Simulation summary

monoclinic Ba1 O5 Ti2 [C2]
functional: r²SCAN, on the structure from r²SCAN+rVV10
high-frequency dielectric constant calculated with r2SCAN: 4.93

tetragonal ordered Mg0.5Hg0.5Te [I-42d]
functional: r²SCAN, on the structure from HSEsol
high-frequency dielectric constant calculated with r2SCAN: 7.56

zinc-blende GaAs [F-43m]
functional: r²SCAN, on the structure from r²SCAN
high-frequency dielectric constant calculated with r2SCAN: 11.67
lab value: electronic permittivity = 10.9 (300 K)

orthorhombic Ca1 Cs1 O3 Tl1 [Cmcm]
functional: r²SCAN, on the structure from r²SCAN0
high-frequency dielectric constant calculated with r2SCAN: 3.97

Ag2CdSiTe4 [I-42m]
functional: r²SCAN, on the structure from r²SCANh
high-frequency dielectric constant calculated with r2SCAN: 9.24

tetragonal Al2 As4 Mg1 Sn1 [I-42m]
functional: r²SCAN, on the structure from HSEsol
high-frequency dielectric constant calculated with r2SCAN: 8.90